Computed values

[GGA-PBEsol] BaCaScNbO6 in #216 (remark: doubtful: the cell and its end members may not have kept one structure): ΔH_mix relative to Ba2ScNbO6 (Fm-3m) and Ca2ScNbO6 (Fm-3m) = 9.282 meV per atom